According to HISS, missing O atom with H added, near the boundary of amorphous ZrO2 on amorphous Al2O3 (at a depth of 0.9 Å in amorphous Al2O3 from interface 1) (remark: one site in one model; the passivant doesn't stay bonded at the defect; a nearby site is lower; a lower state of another sort isn't counted; includes a wider rearrangement of the stack; its depth differs with its charge; the same calculation in HSE06 missed its lab check) has a thermodynamic charge-state transition energy (+3/+1) measured from the valence band top of amorphous ZrO2 of 3.52 eV.